formula  symmetry  theory  result
tetragonal Fe2GaB2  I41/amd  r²SCAN  largest local moment 1.56 μ_B; saturation magnetisation μ_0M_s 0.77 T; absolute value of the spin polarization at EF 85 %; lowest energy among non-FM spin configurations, referenced to FM 46 meV per magnetic atom
orthorhombic Li3CoN2  Ibam  r²SCAN  largest local moment 1.87 μ_B; saturation magnetisation μ_0M_s 0.00 T; lowest energy among non-FM spin configurations, referenced to FM -167 meV per magnetic atom
Fe3Ir5  Cmmm  r²SCAN  largest local moment 3.24 μ_B; saturation magnetisation μ_0M_s 0.00 T; absolute value of the spin polarization at EF 0.00 %; lowest energy among non-FM spin configurations, referenced to FM -130 meV per magnetic atom
monoclinic Ba5Ru2O9(O2)  C2/c  r²SCAN+rVV10  largest local moment 1.41 μ_B; saturation magnetisation μ_0M_s 0.00 T; lowest energy among non-FM spin configurations, referenced to FM -38 meV per magnetic atom